Formula & Symmetry & Case & Method & Result \\
\hline
Mn2S6Ti & P-3m1 & - & rev-vdW-DF2 & density of states within about 0.2 eV of the Fermi energy 0.375 states/eV per atom; spin polarization P close to the Fermi level -27.50 %; maximum spin magnetic moment on a single atom 2.781 Bohr magnetons; magnetocrystalline anisotropy per atom (positive favours an easy axis over an easy plane) -0.025 meV atom⁻¹; MAE density (easy axis if positive) -0.224 MJ/m³; mL (most magnetic element) 0.001 Bohr magnetons \\
body-centered cubic Ta & - & biaxially strained by -0.5% in the (111) plane & PBEsol & density of states within about 0.2 eV of the Fermi energy 1.325 states/eV per atom; average Fermi velocity 6.095 10⁵ m/s; energy relative to the unstrained structure 0.897 meV atom⁻¹; mean in-plane normal stress in the tension-positive convention -1.642 GPa \\